Within MS1, Ir3MoHf4 in I4/mmm is found to have a computed bandgap energy of 0.00 eV.